Simulation summary

r2SCAN meta-GGA run on Mg1 Na4 Se6 Si2 (No. 5) finished: highest polar longitudinal frequency = 532 cm-1
r²SCAN and r²SCAN+rVV10 run on As3 Ba3 O1 Ta1 (No. 62) finished: highest polar longitudinal frequency = 696 cm-1
r2SCAN meta-GGA run on C4 K2 N4 Pd1 (No. 14) finished: highest polar longitudinal frequency = 2187 cm-1
r²SCAN and r²SCAN+rVV10 run on Cs7Cd3Br13 (I4/mcm) finished: highest polar longitudinal frequency = 215 cm-1
r²SCAN and r²SCAN+rVV10 run on I4 Zr1 (No. 15) finished: highest polar longitudinal frequency = 243 cm-1
r2SCAN meta-GGA run on LaSiP3 (P21/c) finished: highest polar longitudinal frequency = 517 cm-1
r2SCAN meta-GGA run on Ca3 N3 V1 (No. 63) finished: highest polar longitudinal frequency = 827 cm-1
r2SCAN meta-GGA run on F5 N1 Sr4 (No. 71) finished: highest polar longitudinal frequency = 473 cm-1
r²SCAN and r²SCAN+rVV10 run on Ag1 Ba1 La1 Te3 (No. 11) finished: highest polar longitudinal frequency = 164 cm-1
r²SCAN+U and HSE06 run on Ba2 Co1 O6 Te1 (No. 225) finished: highest polar longitudinal frequency = 696 cm-1
r²SCAN and r²SCAN+rVV10 run on Al1 Bi1 S3 (No. 14) finished: highest polar longitudinal frequency = 461 cm-1
r2SCAN meta-GGA run on CaAl4O7 (Pmn21) finished: highest polar longitudinal frequency = 979 cm-1
r²SCAN+U and HSE06 run on La1 Mg1 Mn1 O6 Sn1 (No. 7) finished: highest polar longitudinal frequency = 756 cm-1
r²SCAN and r²SCAN+rVV10 run on AuInTe2 (I-42m) finished: highest polar longitudinal frequency = 195 cm-1
r2SCAN meta-GGA run on Be1 S5 Zn4 (No. 119) finished: highest polar longitudinal frequency = 581 cm-1
r2SCAN meta-GGA run on CaTa2O6 (Pnma) finished: highest polar longitudinal frequency = 894 cm-1